Calculated properties

formula; system; functional; remark; result
MnP-type PdSi with its (010) face coated by a thin layer of melt-quenched SiO2; layer of 39 atoms per nm², mean of 2 samples, 137 Å² surface cell; r²SCAN; a learned potential made the layer; "average Pd-O bonding distance, added atoms to substrate atoms 2.38 Å; average Pd-Si bonding distance, added atoms to substrate atoms 2.41 Å; average Si-O bonding distance, added atoms to substrate atoms 1.65 Å; mean adsorbate–surface bond length d(Si–Si) 2.40 Å"
Pd/Si-terminated Fe2P-type Pd2Si(0001) with 12.4 O atoms per nm², deposited at random and annealed; mean of 2 samples, cut with its top layer 1.75 Å above the next (Pd/Si) layer, termination variant 1, 145 Å² surface cell; r²SCAN; some of the deposited atoms didn't stay; "average Pd-O bonding distance, added atoms to substrate atoms 2.23 Å; average Si-O bonding distance, added atoms to substrate atoms 1.65 Å"